Computed values

| compound | method | result |
|---|---|---|
| BO2-terminated Pt/BaZrO3 interface at −2% strain | LDA | dead-layer equivalent oxide thickness 0.357 Å of SiO₂; energy barrier for electrons 1.33 eV |
| BO2-terminated Ir/BaZrO3 interface at −1% strain with Ti in the interfacial region of the oxide | LDA | dead-layer equivalent oxide thickness 0.370 Å of SiO₂; ideal work of separation 3.93 J m⁻² |